Within r²SCAN, TlCuPuS₃ (space group Cmcm, no. 63) is found to have a number of 6s electrons per thallium atom in filled states of 1.9, an occupied Tl 6s band center relative to the valence band maximum of -4.46 eV, a number of 6p electrons per thallium atom in filled states of 0.8, a number of 3d electrons per copper atom in filled states of 9.6, an occupied Cu 3d band center relative to the valence band maximum of -2.17 eV and a number of 6d electrons per plutonium atom in filled states of 2.5.

Within r²SCAN+U, Mn(SeO3)2 (space group P21/c) is found to have a number of 3d electrons per manganese atom in filled states of 4.8, an occupied Mn 3d band center relative to the valence band maximum of -3.92 eV, a number of 4p electrons per selenium atom in filled states of 2.0, an occupied Se 4p band center relative to the valence band maximum of -4.69 eV, a number of 2p electrons per oxygen atom in filled states of 4.8 and an occupied O 2p band center relative to the valence band maximum of -2.75 eV.